We ran r2SCAN on the (001) surface plane of RbZn2Sb2 (space group No. 139) and found that its E_vac − EF is 1.49 eV.
When the (111) surface plane of NaInPb2 (space group No. 123) is calculated with r2SCAN, the E_vac − EF is 3.59 eV.
We ran r2SCAN on the (20-23) surface plane of Mg9Si5 (space group No. 176) and found that its E_vac − EF is 4.02 eV.
We ran r2SCAN on the (121) surface plane of UW4C4 (space group No. 87) and found that its E_vac − EF is 4.48 eV.
We ran r2SCAN on the (31-1) surface plane of Zr3TiN4 (space group No. 12) and found that its E_vac − EF is 2.22 eV.
When the (103) surface plane of Sc3GeSe2 (space group No. 71) is calculated with r2SCAN, the E_vac − EF is 3.39 eV.
When the (104) surface plane of Tc5Si3 (space group No. 123) is calculated with r2SCAN, the E_vac − EF is 4.78 eV.
When the (801) surface plane of Pt4Zn3Ga (space group No. 47) is calculated with r2SCAN+rVV10, the E_vac − EF is 5.05 eV.
We ran r2SCAN on the (110) surface of Rh2PdIn3Ge4 (space group I4/mmm) and found that its E_vac − EF is 4.16 eV.
We ran r2SCAN+rVV10 on the (11-20) surface of CdIn (space group R-3m) and found that its E_vac − EF is 3.99 eV.
We ran PBEsol on the (111) surface plane of BeAl3 (space group No. 221) and found that its E_vac − EF is 4.01 eV.
When the (10-10) surface plane of Th4OsCSb2 (space group No. 164) is calculated with r2SCAN, the E_vac − EF is 3.93 eV.